Simulation summary

formula	symmetry	system	method	work function φ [eV]
MnFe₄PtNi₂	Cm	(010) slab, 4.1 Å thick	HSE	3.8
RuIrCuAl	P4mm	(110) surface, 6.1 Å film	vdW-DF3-opt1	5.1